DFT results

When the band of the bend of CH bonded to two C and Hf (mixed with the C-C stretch of CH bonded to two C and Hf; the 3rd highest in wavenumber of 5 such; 2 modes per cell) at the reacting site before the step O-Hf(C5H5)(OH)2* + H2O → O-Hf(OH)3* + CpH (earlier: HfCp(NMe2)3 binds at O-H and loses NMe2 as HNMe2, then H2O replaces the grafted group's NMe2 with OH, releasing HNMe2 (twice)) on Q³ α-cristobalite SiO2(101) surface (4.9 SiOH nm⁻²) (1.6 nm² cell) is calculated with PBEsol (remark: not checked against measurements; rough, from few k-points), the infrared intensity (per cell, summed over both in-plane directions) is 28 km/mol.